Calculated properties

Mo$_2$TiS$_5$Se, two-dimensional structure
functional: DFT (r2SCAN)
remark: doubtful
ionization energy: 6.15 eV